DFT results

formula	system	theory	remark	adsorption energy (negative if bound) [eV]
MeCHO adsorbed on amorphous SiO2 with 2.1 OSiMe3 and 2.1 OH per nm²	molecular adsorption, coverage 0.69 nm⁻²	rev-vdW-DF2//r2SCAN+rVV10	not checked against measurements; distant slab atoms move, so it may depend on the cell's size; one small patch, and a learned potential made the glass; the surface is metastable, as it has a lower form; at best metastable, as a reacted form is lower in r2SCAN+rVV10	-0.53